Simulation summary

When BrFPb [P4/nmm] is calculated with PBEsol, the calculated smallest direct gap is 2.514 eV. We ran PET-OMat-S (machine-learned potential) on Hf$_3$Mn [P4/mmm] and found that its lowest optical phonon at the zone centre (negative if imaginary) is 67.91 cm⁻¹.